Simulation summary

WHf3O8 in P1; DFT (PBE); average distance d_avg from W to the 7 nearest atoms 2.107 Å